DFT results

## HfZrO4 [Pc], La on Zr's site next to interstitial H, polar orthorhombic phase, Hf and Zr in alternate (001) planes, charge -2, C1 symmetry
RPBE at r2SCAN's lattice results
bond length r(H–Hf) at the defect centre (96-site cell, one-point Brillouin-zone sampling): 2.041 angstrom